Computed values

With CHGNet 0.3.0 (machine-learned potential), we obtain for LaAu2Li2 in I4/mmm (+1.6% biaxial strain in the (001) plane) (remark: doubtful: it relaxed to a cell whose proportions differ from the given one's by over 8%) an E_strained − E_unstrained of 1.999 meV/atom and an average in-plane stress (σxx + σyy)/2 (tensile > 0) of 0.901 GPa.
With optB88-vdW, we obtain for orthorhombic Y2Pt10In3Ga in Amm2 a density of states within about 0.4 eV of the Fermi energy of 0.287 states/eV per atom.